h-boron nitride, Re_B defect; DD-RSH-CAM; distance from the Re atom to its nearest neighbour, N (charge +2): 1.84 Å; displacement of the Re atom from the lattice site (charge +2): 1.08 Å; distance from the Re atom to its nearest neighbour, N (charge +1): 1.88 Å; displacement of the Re atom from the lattice site (charge +1): 1.17 Å; distance from the Re atom to its nearest neighbour, N (charge 0): 1.91 Å; displacement of the Re atom from the lattice site (charge 0): 1.30 Å